Simulation summary

Formula & Symmetry & Functional & Bulk modulus [GPa] \\
\hline
MgCdHgSe$_3$ & P3m1, No. 156 & PET-OMat-S (machine-learned potential) & 44 \\
MgTaPt$_6$ & Cmmm, No. 65 & EAM (force field) & 191 \\
Gd$_6$Ga$_2$CO & Fm$\bar{3}$m, No. 225 & DFT (PBEsol) & 83 \\
Sr8N4Se & F-43m & PET-OMat-S (machine-learned potential) & 23 \\
HfNb$_4$ & C2/m, No. 12 & DFT (PBEsol) & 163 \\
SrZrCu2Zn2 & P-3m1 & PET-OMAD-S (machine-learned potential) & 64 \\
RhCu$_7$ & Fm$\bar{3}$m, No. 225 & HSE06 hybrid DFT & 145 \\
SrRu$_2$GeAs & I4mm, No. 107 & DFT (PBEsol) & 98 \\
CdHg$_4$Te$_5$ & I$\bar{4}$, No. 82 & Stillinger-Weber (force field) & 42 \\
Ti2NbAl9 & Fmmm & HSE06 hybrid DFT & 122 \\
BaLaSn2O6 & Fm-3m & DFT (PBEsol) & 133 \\
Ti$_5$ZnAl$_4$ & P4/mmm, No. 123 & PET-MAD-S 1.6 (machine-learned potential) & 112 \\
MgBe$_4$S$_2$Se$_3$ & Imm2, No. 44 & PET-MAD-S 1.6 (machine-learned potential) & 75 \\
Ca$_2$Ru$_4$Ge$_2$AsP & Amm2, No. 38 & PET-MAD-S 1.6 (machine-learned potential) & 98 \\
HfNb3P4 & Pm-3m & HSE06 hybrid DFT & 179 \\
MgCd6SeTe6 & R3m & PET-OMat-S+D3(BJ) (machine-learned potential) & 40 \\
Pd$_2$Au$_2$Sn & I4/mmm, No. 139 & PET-OMAD-S (machine-learned potential) & 154 \\
InGa$_5$Sb$_4$As$_2$ & P1, No. 1 & DFT (PBEsol) & 54 \\
AgTl3P2Se2 & P-4m2 & PET-OMAD-S (machine-learned potential) & 52 \\
TaZrCrMo$_3$ & R3m, No. 160 & HISS & 238 \\
BaTiV$_2$O$_8$ & C2/m, No. 12 & DFT (PBEsol) & 54 \\
Rb$_4$Pd$_2$Se$_3$S & Cm, No. 8 & DFT (PBEsol) & 31 \\
PdPt$_3$S$_4$ & Fmmm, No. 69 & PET-OMAD-S (machine-learned potential) & 126 \\
In$_2$GaAlSbP$_3$ & P1, No. 1 & DFT (PBEsol) & 67 \\